Simulation summary

manganese(II) metasilicate (#148) by r²SCAN -> theoretical bandgap 3.59 eV